Relaxed structures from a DFT study of the aqueous equilibrium [Fe(NO3)(H2O)5]⁺ ⇌ [Fe(NO3)(OH)(H2O)4] + H⁺; ligand, in any protonation state: nitrate

They can include metastable forms and fragments. Learned potentials proposed many of the starting structures.

A dissolved species (1 Fe, 7 H, 1 N and 7 O atoms, quintet), relaxed in B3LYP-D4 in a continuum of water:
16
pbc="F F F"
Fe -0.419 -0.255 0.151
O -0.964 1.791 -0.805
N 0.226 2.044 -1.139
O 1.093 1.173 -0.837
O 0.53 3.08 -1.728
O -2.13 -0.919 0.715
O 1.192 -1.633 0.573
O -0.52 -1.189 -1.842
O 0.139 0.791 2.007
H -2.419 -0.618 1.588
H 1.164 -2.502 0.141
H 1.398 -1.81 1.505
H 0.284 -1.651 -2.129
H -0.734 -0.583 -2.57
H 0.185 1.759 1.951
H 0.975 0.522 2.419

A dissolved species (1 Fe, 9 H, 1 N and 8 O atoms, quintet), relaxed in B3LYP-D4 in a continuum of water:
19
pbc="F F F"
Fe 0.161 0.035 0.483
O -1.917 -0.155 -0.389
N -2.244 -0.66 -1.499
O -3.42 -0.99 -1.7
O -1.373 -0.82 -2.39
O -0.498 -0.751 2.126
O 2.251 0.439 1.06
O 0.816 -1.907 -0.486
O 0.719 0.731 -1.522
O -0.249 2.182 0.876
H 0.051 0.279 -2.085
H 0.177 -0.881 2.807
H 2.376 0.928 1.889
H 2.822 -0.342 1.135
H 0.597 -2.664 0.079
H 0.292 -2.041 -1.295
H 0.577 1.682 -1.654
H 0.05 2.514 1.738
H -1.188 2.421 0.826

A dissolved species (1 Fe, 5 H, 1 N and 6 O atoms, quintet), relaxed in B3LYP-D4 in a continuum of water:
13
pbc="F F F"
Fe -0.406 0.193 -0.097
O -0.365 -1.376 1.402
N -0.223 -0.618 2.418
O -0.157 0.617 2.175
O -0.153 -1.073 3.55
O 0.185 -1.232 -1.585
O 1.503 1.055 -0.336
O -1.986 1.077 -0.621
H 0.485 -0.899 -2.447
H -2.1 1.239 -1.569
H 1.724 1.89 0.106
H -0.421 -1.964 -1.779
H 1.914 1.091 -1.215

A dissolved species (1 Fe, 9 H, 1 N and 8 O atoms, quintet), relaxed in B3LYP-D4 in a continuum of water:
19
pbc="F F F"
Fe 0.316 0.247 0.244
O -1.62 0.843 -0.765
N -2.615 0.17 -1.151
O -3.675 0.748 -1.428
O -2.523 -1.078 -1.256
O 0.078 -1.659 -0.792
O 2.195 -0.573 1.057
O -0.803 -0.835 1.847
O 1.463 0.784 -1.608
O 0.336 2.001 1.075
H 0.591 -1.703 -1.614
H -0.871 -1.635 -1.068
H 3.001 -0.071 0.855
H 2.218 -0.715 2.017
H -0.486 -0.64 2.743
H -1.75 -0.624 1.865
H 0.913 1.204 -2.289
H 2.185 1.413 -1.45
H 1.047 2.126 1.719

A dissolved species with 12 outer waters (1 Fe, 31 H, 1 N and 19 O atoms, quintet), relaxed in B3LYP-D4 in a continuum of water:
52
pbc="F F F"
Fe 0.588 -0.377 -0.143
O 0.227 1.52 -1.429
N 1.455 1.773 -1.542
O 2.243 0.925 -1.016
O 1.873 2.771 -2.115
O -1.299 -0.86 0.139
O 2.006 -1.71 0.699
O 0.688 -1.614 -1.979
O 0.702 0.9 1.631
H -1.742 -0.257 0.764
H 1.759 -2.638 0.477
H 2.068 -1.616 1.679
H 0.792 -2.539 -1.665
H -0.221 -1.567 -2.354
H -0.229 1.124 1.876
H 1.074 0.368 2.37
O 3.919 2.129 0.899
H 3.459 1.636 0.187
H 4.729 2.468 0.489
O 0.91 -3.93 -0.428
H 1.146 -4.863 -0.537
H -0.021 -3.907 -0.087
O -3.543 0.873 -3.236
H -3.507 0.89 -4.205
H -3.026 0.066 -2.972
O -3.006 -3.83 -1.959
H -2.597 -3.781 -1.06
H -3.959 -3.9 -1.8
O -2.057 -1.226 -2.376
H -1.897 -1.022 -1.407
H -2.479 -2.115 -2.364
O 2.017 4.223 1.088
H 1.633 4.253 0.2
H 2.688 3.508 1.037
O -2.118 2.955 -2.119
H -2.637 2.227 -2.542
H -1.233 2.567 -1.972
O 4.42 0.612 3.15
H 5.195 0.06 2.968
H 4.283 1.14 2.325
O -2.954 3.342 0.441
H -3.923 3.36 0.432
H -2.689 3.2 -0.507
O -1.625 -3.434 0.378
H -1.937 -3.688 1.259
H -1.538 -2.423 0.381
O -1.978 1.314 1.963
H -2.386 1.376 2.838
H -2.357 2.064 1.433
O 2.126 -0.81 3.26
H 2.999 -0.336 3.319
H 1.959 -1.2 4.13

A dissolved species with 12 outer waters (1 Fe, 33 H, 1 N and 20 O atoms, quintet), relaxed in B3LYP-D4 in a continuum of water:
55
pbc="F F F"
Fe 0.074 -0.559 -0.336
O -1.669 -0.716 -1.87
N -1.733 -1.265 -3.007
O -2.771 -1.172 -3.671
O -0.744 -1.896 -3.455
O -0.899 -1.909 0.781
O 1.831 -0.457 1.006
O 1.204 -2.105 -1.518
O 0.875 0.873 -1.728
O -0.762 1.186 0.628
H 1.102 0.523 -2.629
H -0.63 -1.822 1.71
H 2.067 0.437 1.346
H 2.622 -0.756 0.5
H 1.014 -2.953 -1.04
H 0.647 -2.141 -2.326
H 0.257 1.639 -1.888
H -0.45 1.292 1.556
H -1.744 1.218 0.689
O -3.191 1.672 -1.651
H -2.797 0.786 -1.788
H -3.376 1.687 -0.688
O 2.603 2.111 1.754
H 3.399 2.116 2.309
H 2.936 2.123 0.819
O 0.649 -1.236 3.348
H 1.18 -1.665 4.035
H 1.239 -1.152 2.564
O -3.499 -1.489 0.908
H -2.509 -1.684 0.863
H -3.831 -2.011 1.652
O -0.815 2.912 -2.219
H -0.662 3.644 -1.602
H -1.708 2.553 -1.977
O -2.532 2.065 3.558
H -1.559 1.973 3.461
H -2.678 2.999 3.773
O 1.38 -0.067 -4.222
H 2.228 -0.531 -4.292
H 0.709 -0.775 -4.219
O 3.344 1.766 -0.856
H 3.753 0.881 -0.826
H 2.438 1.559 -1.188
O 0.225 -4.145 -0.025
H -0.262 -3.352 0.367
H 0.788 -4.481 0.688
O 0.197 1.494 3.21
H 0.374 0.544 3.406
H 1.033 1.838 2.836
O -3.502 1.228 1.094
H -3.264 1.533 2
H -3.576 0.241 1.133
O 3.701 -1.142 -0.881
H 2.925 -1.573 -1.308
H 4.37 -1.836 -0.784
